DFT results

NiCo2PdSi8 (space group C2/m, monoclinic)
functional: DFT (r2SCAN)
Pd-site bond length averaged over the 8 nearest neighbours: 2.457 Å